Simulation summary

SCAN run on PdNi3 in Pmmm, #47 finished: near-Fermi-level density of states (DOS, window half-width ≈ 0.2 eV) = 1.230 states/eV per atom, avg. Fermi velocity v_F = 2.628 10⁵ m/s, spin polarization near the Fermi level = -76.78 %, maximum local spin moment = 0.853 μ_B
r2SCAN+D3(BJ) run on GeGa2Te4 in R-3m, #166, constrained to the GeSc2Te4 lattice finished: near-Fermi-level density of states (DOS, window half-width ≈ 0.2 eV) = 0.522 states/eV per atom
GGA-PBE run on BaCaRu2O6 in P4/mmm, #123, constrained to the BaPbRu2O6 lattice (remark: doubtful) finished: near-Fermi-level density of states (DOS, window half-width ≈ 0.2 eV) = 0.504 states/eV per atom
GFN1-xTB (tight binding) run on SnCSi6 in R3m, +1.5% biaxial strain in the (0001) plane finished: near-Fermi-level density of states (DOS, window half-width ≈ 0.2 eV) = 0.242 states/eV per atom, E_strained − E_unstrained = 4.113 meV/atom, average of the two in-plane principal stresses (tension taken as positive) = 2.305 GPa